## Cr2Mn, (0001) film, about 12 Å thick ({111} on the underlying cubic axes), with V for the outermost Cr
PBEsol+DMFT results
computed band gap: 0.00 eV

## KCoCl3, (10-10) thin film, ≈12-Å-thick layer, indices in the ordered crystal's lattice basis
SOGGA results
computed band gap: 0.00 eV

## Sn2Te3 in R-3m, No. 166
HSE06 results
computed band gap: 0.00 eV

## YCu3Ga2 in P6_3/mmc, No. 194
LDA results
computed band gap: 0.00 eV

## TiTe3 in P2_1/m, No. 11
HSEsol results
computed band gap: 0.00 eV

## Sc2MnGe2 in P4/mbm, (100) surface, 9.8 Å film
HSE06 results
remark: not the ground state
computed band gap: 0.00 eV

## ordered In0.2Ga0.8Sb in Imm2, No. 44
HSE06 results
computed band gap: 0.55 eV

## Au3Cu2 in C2/m, No. 12, (001)-oriented surface, slab thickness = 13.4 Å
r²SCAN+SOC results
computed band gap: 0.00 eV

## Mg2WTeO8 in P2
HSE06 results
computed band gap: 4.47 eV

## Li3YAs2, (10-10) thin film, ~11 Å thick, indexed on the ordered crystal's axes, outermost Li replaced by In
vdW-DF-cx results
computed band gap: 0.00 eV

## LaGa2SiGe in P3m1
r²SCAN+D3(BJ)+SOC results
computed band gap: 0.00 eV

## PrCo2B2 in I4/mmm, No. 139
HISS results
computed band gap: 0.00 eV